Simulation summary

According to r²SCAN on HSE06 geometries, a K(Ga) center in wurtzite gallium nitride (charge +1, spin 3/2, about Cs symmetry, nucleus: Ga with 4 N at 1.92 to 1.94 Å, 1.94 Å from the atom with the most spin, mean of 4 alike) (remark: a state with opposed spins is lower; the ground state is unsure; the isotropic part lacks core polarization; in a test radical the isotropic part was over 25% off the all-electron value) has an isotropic ⁶⁹Ga hyperfine coupling a of -31.2 MHz and an axial ⁶⁹Ga hyperfine coupling b (A∥ = a + 2b) of 0.54 MHz.